Computed values

[scalar-relativistic r2SCAN] Be + Ni system (two neutral atoms in free space), zero of energy at infinitely separated atoms, lowest electronic state obtained (remark: not checked against measurements): interaction potential at an internuclear distance of 0.35 Å = 635.2 eV, interaction potential at an internuclear distance of 0.4 Å = 450.9 eV, interaction potential at an internuclear distance of 0.45 Å = 329.8 eV, interaction potential at an internuclear distance of 0.5 Å = 245.0 eV, interaction potential at an internuclear distance of 0.6 Å = 136.4 eV, interaction potential at an internuclear distance of 0.7 Å = 76.19 eV
[scalar-relativistic PBE0] Cu + Os system (two neutral atoms in free space), zero of energy at infinitely separated atoms, lowest electronic state obtained (remark: not checked against measurements): interaction potential at an internuclear distance of 0.35 Å = 7744.2 eV, interaction potential at an internuclear distance of 0.4 Å = 5229.9 eV, interaction potential at an internuclear distance of 0.45 Å = 3661.1 eV, interaction potential at an internuclear distance of 0.5 Å = 2629.5 eV, interaction potential at an internuclear distance of 0.6 Å = 1395.4 eV, interaction potential at an internuclear distance of 0.7 Å = 753.8 eV
[scalar-relativistic Hartree-Fock] He + Hg system (two neutral atoms in free space), zero of energy at infinitely separated atoms, lowest electronic state obtained (remark: not checked against measurements): interaction potential at an internuclear distance of 0.35 Å = 735.9 eV, interaction potential at an internuclear distance of 0.4 Å = 521.0 eV, interaction potential at an internuclear distance of 0.45 Å = 376.0 eV, interaction potential at an internuclear distance of 0.5 Å = 276.5 eV, interaction potential at an internuclear distance of 0.6 Å = 157.6 eV, interaction potential at an internuclear distance of 0.7 Å = 95.52 eV
[scalar-relativistic MP2] Be + Lu system (two neutral atoms in free space), zero of energy at infinitely separated atoms, lowest electronic state obtained (remark: not checked against measurements): interaction potential at an internuclear distance of 2.4 Å = -0.074 eV
[scalar-relativistic r2SCAN] K + Cd system (two neutral atoms in free space), zero of energy at infinitely separated atoms, lowest electronic state obtained (remark: not checked against measurements): interaction potential at an internuclear distance of 1.2 Å = 63.47 eV, interaction potential at an internuclear distance of 1.3 Å = 43.93 eV, interaction potential at an internuclear distance of 1.4 Å = 30.66 eV, interaction potential at an internuclear distance of 1.5 Å = 21.63 eV, interaction potential at an internuclear distance of 1.6 Å = 15.46 eV, interaction potential at an internuclear distance of 1.8 Å = 8.263 eV
[scalar-relativistic Hartree-Fock] As + Cd system (two neutral atoms in free space), zero of energy at infinitely separated atoms, lowest electronic state obtained (remark: not checked against measurements): interaction potential at an internuclear distance of 1.3 Å = 48.07 eV, interaction potential at an internuclear distance of 1.4 Å = 32.07 eV, interaction potential at an internuclear distance of 1.5 Å = 21.74 eV, interaction potential at an internuclear distance of 1.6 Å = 14.92 eV, interaction potential at an internuclear distance of 1.8 Å = 7.218 eV, interaction potential at an internuclear distance of 2 Å = 3.451 eV
[scalar-relativistic CCSD(T)] an isolated pair of neutral Nb and Lu atoms, lowest electronic state found, relative to the separate atoms (remark: not checked against measurements; less sure, as one determinant describes the pair poorly): interaction potential at an internuclear distance of 1.8 Å = 2.828 eV, interaction potential at an internuclear distance of 2.2 Å = -1.442 eV
[scalar-relativistic LDA] Na + Rb system (two neutral atoms in free space), zero of energy at infinitely separated atoms, lowest electronic state obtained (remark: not checked against measurements): interaction potential at an internuclear distance of 1.8 Å = 4.406 eV, interaction potential at an internuclear distance of 2 Å = 2.110 eV, interaction potential at an internuclear distance of 2.2 Å = 0.935 eV, interaction potential at an internuclear distance of 2.4 Å = 0.268 eV, interaction potential at an internuclear distance of 2.6 Å = -0.150 eV, interaction potential at an internuclear distance of 2.8 Å = -0.426 eV
[scalar-relativistic MP2] I + Hf system (two neutral atoms in free space), zero of energy at infinitely separated atoms, lowest electronic state obtained (remark: not checked against measurements; lacks spin-orbit coupling, which matters here): interaction potential at an internuclear distance of 1.1 Å = 194.2 eV, interaction potential at an internuclear distance of 1.2 Å = 129.0 eV, interaction potential at an internuclear distance of 1.3 Å = 86.71 eV, interaction potential at an internuclear distance of 1.4 Å = 58.71 eV, interaction potential at an internuclear distance of 1.5 Å = 39.38 eV, interaction potential at an internuclear distance of 1.6 Å = 25.80 eV
[scalar-relativistic MP2] V + Ba system (two neutral atoms in free space), zero of energy at infinitely separated atoms, lowest electronic state obtained (remark: not checked against measurements; less sure, as one determinant describes the pair poorly): interaction potential at an internuclear distance of 0.9 Å = 261.0 eV, interaction potential at an internuclear distance of 1.4 Å = 31.21 eV, interaction potential at an internuclear distance of 1.5 Å = 20.43 eV, interaction potential at an internuclear distance of 1.6 Å = 13.16 eV, interaction potential at an internuclear distance of 2 Å = 1.610 eV, interaction potential at an internuclear distance of 2.2 Å = 0.773 eV
[scalar-relativistic PBE0] Cl + Ir system (two neutral atoms in free space), zero of energy at infinitely separated atoms, lowest electronic state obtained (remark: not checked against measurements; lacks spin-orbit coupling, which matters here): interaction potential at an internuclear distance of 1 Å = 130.4 eV, interaction potential at an internuclear distance of 1.1 Å = 79.57 eV, interaction potential at an internuclear distance of 1.2 Å = 48.40 eV, interaction potential at an internuclear distance of 1.3 Å = 28.83 eV, interaction potential at an internuclear distance of 1.4 Å = 16.34 eV, interaction potential at an internuclear distance of 1.5 Å = 8.358 eV
[scalar-relativistic PBE0] Lu + W system (two neutral atoms in free space), zero of energy at infinitely separated atoms, lowest electronic state obtained (remark: not checked against measurements; lacks spin-orbit coupling, which matters here): interaction potential at an internuclear distance of 1.1 Å = 154.0 eV, interaction potential at an internuclear distance of 1.2 Å = 94.20 eV, interaction potential at an internuclear distance of 1.3 Å = 58.03 eV, interaction potential at an internuclear distance of 1.4 Å = 35.30 eV, interaction potential at an internuclear distance of 1.5 Å = 21.10 eV, interaction potential at an internuclear distance of 1.6 Å = 12.40 eV
[scalar-relativistic LDA] Si + Bi system (two neutral atoms in free space), zero of energy at infinitely separated atoms, lowest electronic state obtained (remark: not checked against measurements): interaction potential at an internuclear distance of 0.25 Å = 10780.2 eV, interaction potential at an internuclear distance of 0.3 Å = 6935.1 eV, interaction potential at an internuclear distance of 0.35 Å = 4692.2 eV, interaction potential at an internuclear distance of 0.4 Å = 3281.7 eV, interaction potential at an internuclear distance of 0.45 Å = 2346.0 eV, interaction potential at an internuclear distance of 0.5 Å = 1713.0 eV
[scalar-relativistic r2SCAN] Sc + Ru system (two neutral atoms in free space), zero of energy at infinitely separated atoms, lowest electronic state obtained (remark: not checked against measurements): interaction potential at an internuclear distance of 1.2 Å = 33.14 eV, interaction potential at an internuclear distance of 1.3 Å = 17.17 eV, interaction potential at an internuclear distance of 1.4 Å = 7.359 eV, interaction potential at an internuclear distance of 1.5 Å = 1.565 eV, interaction potential at an internuclear distance of 1.6 Å = -1.640 eV, interaction potential at an internuclear distance of 1.8 Å = -3.802 eV
[scalar-relativistic LDA] Ru + Ag system (two neutral atoms in free space), zero of energy at infinitely separated atoms, lowest electronic state obtained (remark: not checked against measurements): interaction potential at an internuclear distance of 2.4 Å = -2.285 eV
[scalar-relativistic r2SCAN] Rh + Te system (two neutral atoms in free space), zero of energy at infinitely separated atoms, lowest electronic state obtained (remark: not checked against measurements): interaction potential at an internuclear distance of 0.8 Å = 649.4 eV, interaction potential at an internuclear distance of 0.9 Å = 408.0 eV, interaction potential at an internuclear distance of 1 Å = 262.8 eV, interaction potential at an internuclear distance of 1.1 Å = 170.7 eV, interaction potential at an internuclear distance of 1.2 Å = 109.6 eV, interaction potential at an internuclear distance of 1.3 Å = 69.39 eV
[scalar-relativistic LDA] In + Hf system (two neutral atoms in free space), zero of energy at infinitely separated atoms, lowest electronic state obtained (remark: not checked against measurements; lacks spin-orbit coupling, which matters here): interaction potential at an internuclear distance of 1.1 Å = 166.1 eV, interaction potential at an internuclear distance of 1.2 Å = 108.5 eV, interaction potential at an internuclear distance of 1.3 Å = 71.60 eV, interaction potential at an internuclear distance of 1.4 Å = 47.60 eV, interaction potential at an internuclear distance of 1.5 Å = 31.66 eV, interaction potential at an internuclear distance of 1.6 Å = 20.75 eV
[scalar-relativistic MP2] Ca + Cd system (two neutral atoms in free space), zero of energy at infinitely separated atoms, lowest electronic state obtained (remark: not checked against measurements): interaction potential at an internuclear distance of 0.3 Å = 6613.8 eV, interaction potential at an internuclear distance of 0.35 Å = 4451.7 eV, interaction potential at an internuclear distance of 0.4 Å = 3122.2 eV, interaction potential at an internuclear distance of 0.45 Å = 2263.1 eV, interaction potential at an internuclear distance of 0.5 Å = 1685.0 eV, interaction potential at an internuclear distance of 0.6 Å = 983.7 eV
[scalar-relativistic r2SCAN] Sn + Os system (two neutral atoms in free space), zero of energy at infinitely separated atoms, lowest electronic state obtained (remark: not checked against measurements; lacks spin-orbit coupling, which matters here): interaction potential at an internuclear distance of 1.8 Å = 6.323 eV, interaction potential at an internuclear distance of 2 Å = -0.205 eV, interaction potential at an internuclear distance of 2.2 Å = -2.693 eV
[scalar-relativistic CCSD(T)] Cu + Ga system (two neutral atoms in free space), zero of energy at infinitely separated atoms, lowest electronic state obtained (remark: not checked against measurements): interaction potential at an internuclear distance of 0.8 Å = 268.9 eV, interaction potential at an internuclear distance of 1.1 Å = 58.74 eV, interaction potential at an internuclear distance of 1.2 Å = 35.59 eV, interaction potential at an internuclear distance of 1.3 Å = 21.74 eV, interaction potential at an internuclear distance of 1.4 Å = 12.95 eV, interaction potential at an internuclear distance of 1.5 Å = 7.360 eV
[scalar-relativistic Hartree-Fock] B + Cs system (two neutral atoms in free space), zero of energy at infinitely separated atoms, lowest electronic state obtained (remark: not checked against measurements): interaction potential at an internuclear distance of 0.2 Å = 5273.2 eV, interaction potential at an internuclear distance of 0.25 Å = 3286.4 eV, interaction potential at an internuclear distance of 0.3 Å = 2173.0 eV, interaction potential at an internuclear distance of 0.35 Å = 1518.2 eV, interaction potential at an internuclear distance of 0.4 Å = 1107.4 eV, interaction potential at an internuclear distance of 0.5 Å = 626.8 eV
[scalar-relativistic r2SCAN] Be + Co system (two neutral atoms in free space), zero of energy at infinitely separated atoms, lowest electronic state obtained (remark: not checked against measurements; r2SCAN's free Co atom has a configuration that isn't the lowest in CCSD(T)): interaction potential at an internuclear distance of 0.6 Å = 133.7 eV, interaction potential at an internuclear distance of 0.7 Å = 74.58 eV, interaction potential at an internuclear distance of 0.8 Å = 42.26 eV, interaction potential at an internuclear distance of 0.9 Å = 24.75 eV, interaction potential at an internuclear distance of 1 Å = 15.15 eV, interaction potential at an internuclear distance of 1.1 Å = 8.826 eV
[scalar-relativistic r2SCAN] Be + Fe system (two neutral atoms in free space), zero of energy at infinitely separated atoms, lowest electronic state obtained (remark: not checked against measurements): interaction potential at an internuclear distance of 1.4 Å = 1.933 eV, interaction potential at an internuclear distance of 1.5 Å = 0.828 eV, interaction potential at an internuclear distance of 1.6 Å = 0.108 eV, interaction potential at an internuclear distance of 1.8 Å = -0.972 eV, interaction potential at an internuclear distance of 2 Å = -1.343 eV
[scalar-relativistic ωB97M-V] V + Pd system (two neutral atoms in free space), zero of energy at infinitely separated atoms, lowest electronic state obtained (remark: not checked against measurements): interaction potential at an internuclear distance of 0.6 Å = 988.4 eV, interaction potential at an internuclear distance of 0.7 Å = 546.4 eV, interaction potential at an internuclear distance of 0.8 Å = 312.5 eV, interaction potential at an internuclear distance of 0.9 Å = 186.1 eV, interaction potential at an internuclear distance of 1 Å = 113.8 eV, interaction potential at an internuclear distance of 1.1 Å = 69.78 eV